We ran DFT (PBEsol) on AlGa₃P₂Sb₂ (C2, monoclinic) (-3% biaxial strain in the (100) plane) (remark: doubtful) and found that its static dielectric constant is 14.8. When Rb2AuI (R-3m) is calculated with DFT (PBEsol), the static dielectric constant is 5.9. When SSe₃Sr₅Te (Cm, monoclinic) is calculated with DFT (PBEsol), the static dielectric constant is 12.4. We ran DFT (PBEsol) on K2HgSiSe4 (I-42m) (+2.4% uniaxial strain along [001]) and found that its static dielectric constant is 11.7. We ran DFT (PBEsol) on HfLu₂O₅ (Cmcm, orthorhombic) and found that its static dielectric constant is 11.6. We ran r2SCAN meta-GGA on Ag₄Au₂NbS₈Ta (P-4m2, tetragonal) and found that its static dielectric constant is 5.6. We ran r2SCAN meta-GGA on Cs3RbCu2P2 (Pm) (-3.6% biaxial strain in the (100) plane) (remark: doubtful) and found that its static dielectric constant is 12.0. When CaAl2Se4 (I-4) is calculated with SOGGA (remark: doubtful: it relaxed to a cell whose proportions differ from the given one's by over 8%), the static dielectric constant is 11.2. When NbRhSi (F-43m, cubic) is calculated with DFT (PBEsol) (remark: doubtful), the static dielectric constant is 31.3. We ran DFT (PBEsol) on AsClSr₂ (R-3m, rhombohedral) (+2% biaxial strain in the (0001) plane) and found that its static dielectric constant is 15.8. We ran r2SCAN meta-GGA on AlCsS₂ (C2/c, monoclinic) and found that its static dielectric constant is 7.0. When ilmenite MgO₃Ti (-1.2% uniaxial strain along [1-100]) is calculated with r2SCAN meta-GGA, the static dielectric constant is 17.7. In experiments on unstrained MgO3Ti (R-3), the static permittivity is 17 (ceramic, at 5 GHz).